Calculated properties

Ra2NpN3 (Cmme) was studied in HSE06, where its calculated energy gap equals 1.01 eV.
ordered Hf0.5Zr0.5TiP (I4mm, No. 107) was studied in r2SCAN, where its G equals 94.1 GPa, its Young modulus equals 236 GPa, its ν equals 0.26, its crystal density equals 7.28 g/cm³, its bulk modulus −V(∂P/∂V) equals 162 GPa and its universal anisotropy equals 0.48.
SrMg2Al9 (R-3m, No. 166) was studied in r2SCAN, where its G equals 23.3 GPa, its Young modulus equals 62.3 GPa, its ν equals 0.34, its crystal density equals 2.69 g/cm³, its bulk modulus −V(∂P/∂V) equals 64.7 GPa and its universal anisotropy equals 0.57.
LiSbTeO6 (P-31c, No. 163) was studied in r2SCAN, where its G equals 33.5 GPa, its Young modulus equals 87.3 GPa, its ν equals 0.30, its crystal density equals 5.32 g/cm³, its bulk modulus −V(∂P/∂V) equals 54.9 GPa and its universal anisotropy equals 6.8.
Within HSE06, MnHfV2O6 (P1, No. 1) is found to have a calculated energy gap of 2.52 eV.
Within r2SCAN, Sc4RhPdCu2 (R-3m) is found to have a formation energy of -0.62 eV per atom.
CeCd2I8 (C2/m) was studied in r²SCAN+rVV10, where its calculated energy gap equals 0.36 eV.
Rb3AgSe2 (R-3c, No. 167) was studied in r²SCAN+rVV10 shifted to the HSE06 gap, where its RI (long-wavelength limit) equals 1.92, its ε∞ equals 3.68, its refractive index at 589 nm equals 2.02, its zero-frequency electronic birefringence Δn(0) equals 0.220, its Δn(589 nm) equals 0.270 and its Abbe number (νd) equals 12.
Ba3Pt3Ga8 (Immm, No. 71) was studied in r2SCAN, where its plasma frequency ωp equals 3.31 eV, its square root of the mean-square Fermi velocity equals 6.25 ×10⁵ m/s, its figure of merit ρ0λ equals 29.5 ×10⁻¹⁶ Ω m², its minimum plasma frequency equals 2.89 eV, its highest plasma frequency ωp in any direction equals 3.63 eV and its figure of merit ρλ along the optimal transport axis equals 23.8 ×10⁻¹⁶ Ω m².
Sc2HfIr9 (P4/mmm, No. 123) was studied in r2SCAN, where its L* equals 83, its color coordinate a* equals -4, its yellowness (b*) equals 13 and its chroma C* equals 14.
Ag2CuGaS4 (I-4, No. 82) was studied in r2SCAN, where its DOS at EF equals 0.81 per eV per atom.
Within r²SCAN+U, BaTi6O12 (C2/m, No. 12) is found to have a mean Bader effective charge QB of Ba of 1.70 e, a mean Bader effective charge QB of Ti of 2.28 e and a mean Bader effective charge QB of O of -1.28 e.
(HCl)(HI) (Cm) was studied in HSE06, where its calculated energy gap equals 4.93 eV.
Within r²SCAN+rVV10, C12H19NO3 (P1, No. 1) is found to have a volume per atom of 8.4 Å³/atom.
Within r2SCAN, Ca3Cu2Ga9 (Immm, No. 71) is found to have a nearest-neighbour Cu–Ga distance of 2.54 Å, a nearest-neighbour spacing d(Ga–Ga) of 2.56 Å and a nearest-neighbour Ca–Ga distance of 3.06 Å.
Within r2SCAN, Y3AsSe2 (P-3m1, No. 164) is found to have an Y 4d orbital occupancy per atom of 2.1, an As 4s orbital occupancy per atom of 1.5, a DOS-weighted average of E − EF over occupied As 4s states of -11.53 eV, an As 4p orbital occupancy per atom of 3.9, a DOS-weighted average of E − EF over occupied As 4p states of -3.40 eV and a Se 4p orbital occupancy per atom of 4.6.